Cu2PuBr6 (P21/c) by r2SCAN+rVV10 shifted to the HSE06 gap → n(0) 2.43, electronic dielectric constant 5.90, optical constant n at 589 nm 2.11, optical anisotropy Δn in the long-wavelength limit 0.349, Δn at 589 nm 0.744, threshold energy for direct absorption of 1 per micrometer 1.31 eV
Mg2(OH)3Cl (Pnma, #62) by r2SCAN shifted to the HSE06 gap → n(0) 1.58, electronic dielectric constant 2.48, optical constant n at 589 nm 1.59, optical anisotropy Δn in the long-wavelength limit 0.009, Δn at 589 nm 0.010, Abbe value 64